{"formula": "amorphous Ga–Ge–Te–Se (13 at.% Ga, 31 at.% Ge, 13.4 at.% Te and 42.6 at.% Se)", "xc": "a learned potential", "density [g/cm³]": 4.781, "number density [atoms/nm³]": 34.97, "mean coordination": 3.031}
{"formula": "amorphous Zr0.7Si0.2Ta0.1Ox", "xc": "r²SCAN+rVV10", "remark": "a learned potential made the glass", "density [g/cm³]": 5.145, "Young's modulus [GPa]": 117, "mean coordination of the cations": 5.85, "mean bond length [Å]": 2.046, "formation energy [eV/atom]": -3.43}
{"formula": "amorphous In–Si–Te (17 at.% In, 22 at.% Si and 61 at.% Te)", "xc": "r²SCAN", "remark": "a learned potential made the glass", "static dielectric constant": 13.5}
{"formula": "amorphous Zr0.75W0.25Ox", "xc": "r²SCAN with HSE06's shift", "remark": "a learned potential made the glass", "theoretical Tauc gap [eV]": 4.17, "refractive index at 633 nm": 2.147}
{"formula": "amorphous Ga–In–As–Se (8 at.% Ga, 7 at.% In, 48 at.% As and 37 at.% Se)", "xc": "r²SCAN+rVV10", "remark": "a learned potential made the glass", "density [g/cm³]": 4.864, "Young's modulus [GPa]": 28.4, "mean coordination": 3.00, "mean bond length [Å]": 2.510, "formation energy [eV/atom]": -0.167}
{"formula": "amorphous Y-Hf-O-N (cation ratio Y:Hf = 53:47, N/(N+O) = 0.26)", "xc": "r²SCAN with HSE06's shift", "remark": "a learned potential made the glass", "theoretical Tauc gap [eV]": 3.70, "refractive index at 633 nm": 2.215}
{"formula": "amorphous P–Te (11 at.% P and 89 at.% Te)", "xc": "r²SCAN with HSE06's shift", "remark": "a learned potential made the glass", "refractive index at 1550 nm": 4.988}
{"formula": "amorphous Zn52Mg24Sn24 oxide", "xc": "r²SCAN+rVV10", "remark": "a learned potential made the glass", "density [g/cm³]": 5.550, "Young's modulus [GPa]": 122, "mean coordination of the cations": 4.88, "mean bond length [Å]": 2.026, "formation energy [eV/atom]": -1.93}
{"formula": "amorphous Ge–As–P–Se (16 at.% Ge, 9 at.% As, 7 at.% P and 68 at.% Se)", "xc": "r²SCAN", "remark": "a learned potential made the glass", "static dielectric constant": 9.24}
{"formula": "amorphous Sb–Te–S (16 at.% Sb, 58 at.% Te and 26 at.% S)", "xc": "r²SCAN+rVV10", "remark": "a learned potential made the glass", "density [g/cm³]": 5.186, "Young's modulus [GPa]": 20.5, "mean coordination": 2.32, "mean bond length [Å]": 2.687, "formation energy [eV/atom]": 0.00916}
{"formula": "amorphous Si34Nb33Ta28Pb5 oxide", "xc": "r²SCAN+rVV10", "remark": "a learned potential made the glass", "density [g/cm³]": 4.599, "Young's modulus [GPa]": 63.1, "mean coordination of the cations": 4.90, "mean bond length [Å]": 1.881, "formation energy [eV/atom]": -2.87}
{"formula": "amorphous Hf0.7Sr0.3Ox", "xc": "r²SCAN", "remark": "a learned potential made the glass", "static dielectric constant": 17.0}
{"formula": "amorphous Hf-Si-O-N (cation ratio Hf:Si = 74:26, N/(N+O) = 0.43)", "xc": "r²SCAN with HSE06's shift", "remark": "a learned potential made the glass", "theoretical Tauc gap [eV]": 3.59, "refractive index at 633 nm": 2.265}
{"formula": "amorphous Ge–Te–Se (10 at.% Ge, 5 at.% Te and 85 at.% Se)", "xc": "r²SCAN with HSE06's shift", "remark": "a learned potential made the glass; this method failed a lab check: Tauc gap, between like materials", "theoretical Tauc gap [eV]": 1.47}
{"formula": "amorphous Si38B25Al21Ge16 oxide", "xc": "r²SCAN with HSE06's shift", "remark": "a learned potential made the glass", "theoretical Tauc gap [eV]": 5.97, "refractive index at 633 nm": 1.514}
{"formula": "amorphous Lu37Hf34Ti29 oxide", "xc": "r²SCAN+rVV10", "remark": "a learned potential made the glass", "density [g/cm³]": 7.728, "Young's modulus [GPa]": 126, "mean coordination of the cations": 5.98, "mean bond length [Å]": 2.109, "formation energy [eV/atom]": -3.64}